orthorhombic SrCa2Ir(001) surface [Cmcm], 4.6 Å thin film by r2SCAN+SOC => density of states within about 0.2 eV of the Fermi level 0.555 states/eV per atom
tetragonal RhAg3Zn4 [P4/mmm] by HSE06 => density of states within about 0.2 eV of the Fermi level 0.211 states/eV per atom
tetragonal La2NBi [P4/nmm] by PBEsol => density of states within about 0.2 eV of the Fermi level 0.142 states/eV per atom
hexagonal ZrTa2(10-10) surface [P6_3/mmc], 4.8 Å thin film by HISS => density of states within about 0.2 eV of the Fermi level 0.899 states/eV per atom
rhombohedral Mn3Fe4(11-20) surface [R3m], 6.1 Å thin film by r2SCAN (remark: not the ground state) => density of states within about 0.2 eV of the Fermi level 0.685 states/eV per atom, spin polarisation near the Fermi level -60.10 %, largest spin moment on one atom 4.228 μB
hexagonal cobalt(0001) surface [P6/mmm], 6.4 Å thin film by r2SCAN => density of states within about 0.2 eV of the Fermi level 0.917 states/eV per atom, spin polarisation near the Fermi level -77.49 %, largest spin moment on one atom 2.043 μB, orbital moment of the most magnetic element 0.073 μB
tetragonal Pd7CuAs2(100) surface [I4/mmm], 5.9 Å thin film by optB88-vdW => density of states within about 0.2 eV of the Fermi level 0.433 states/eV per atom
monoclinic Sn3AsTe2(001) surface [C2/m], 19.7 Å thin film by r2SCAN+rVV10 => density of states within about 0.2 eV of the Fermi level 0.391 states/eV per atom
Ag4CuS2 [R-3m] by LDA => density of states within about 0.2 eV of the Fermi level 0.340 states/eV per atom
orthorhombic AgSn5 [Cmmm] by r2SCAN (remark: doubtful) => density of states within about 0.2 eV of the Fermi level 0.469 states/eV per atom
BaIrAs2 [Cmcm], (100) surface, 11.5 Å film by vdW-DF2 => density of states within about 0.2 eV of the Fermi level 0.442 states/eV per atom
orthorhombic SrZn(001) surface [Pnma], 15.5 Å thin film by r2SCAN => density of states within about 0.2 eV of the Fermi level 0.810 states/eV per atom
CaNi4Sn2 [I4/mcm], (101) surface, 8.1 Å film by LDA => density of states within about 0.2 eV of the Fermi level 0.745 states/eV per atom
orthorhombic ordered NbNiGe0.5Si0.5(110) surface [Pmc2_1], 9.8 Å thin film by vdW-DF-cx => density of states within about 0.2 eV of the Fermi level 0.767 states/eV per atom
chromium diphosphide, (100)-cut slab, ca. 7 Å thick by HSE06 => density of states within about 0.2 eV of the Fermi level 0.194 states/eV per atom
tetragonal Pt5Cu [P4/mmm] by r2SCAN => density of states within about 0.2 eV of the Fermi level 1.475 states/eV per atom